DFT results

formula  case  functional  remark  N$_s$↑ − N$_s$↓ in the atom's PAW sphere [electrons]  α minus β p-electron population in the atom's PAW sphere [electrons]
InGaZnO$_4$ (amorphous)  O atom (neighbours Ga at 1.85 Å (which has 4 O), Ga at 1.89 Å (4 O), In at 2.03 Å (4 O); 2.65 Å from the defect) at an O vacancy (charge +1; the missing O was bonded to 1 In and 2 Ga; nearest metals Ga at 2.2 Å, In at 2.3 Å, Ga at 2.9 Å, In at 2.9 Å and Zn at 3.6 Å)  r²SCAN  a learned potential made the glass; this form is never the stable one in HSE06  0.009  0.052